Simulation summary

Q: What does PBEsol ΔSCF on r2SCAN+rVV10 geometries give for a surface Co atom (bonded to 9 Co, and to O of the adsorbate; 0.1 Å above the adsorbate-free surface's top heavy atom; one of 2 alike) beside intact adsorbed EtCOOH on clean (0001) surface of cobalt (adsorbed at a surface density of 1.19 × 10¹⁴ per cm²) (remark: its lab check passed, but had no case like this; its calibration, in a metal, may not carry over; about the mean of a spin-split line)?
A: The core-level Co 2p3/2 binding energy (from the Fermi level, calibrated to one measured line) is 778.10 eV.